First-principles data

Formula & System & Theory & Remark & new chlorine–zinc bond length in the product [Å] \\
\hline
fluorinated (10$\bar{1}$0) facet of wurtzite-phase ZnO carrying 11.9 F per square nanometre & ligand transfer F* + TiCl4 → Cl* + TiFCl3, which hands Cl to a top Zn atom (originally bonded to 4 F and 1 O; already with 1 Cl in place of as many F), 1.34 nm² supercell & r2SCAN+rVV10 & the surface is metastable, as it has a lower form & 2.31 \\